compound	space group	system	theory	distance between the Al-Al neighbours that the load stretches most (at 10% compressive strain) [Å]	distance between the Al-Al neighbours that the load stretches most (at 12% compressive strain) [Å]
Al	Fm-3m	compressed along the [111] axis, cell otherwise free to relax	r²SCAN	2.939	2.980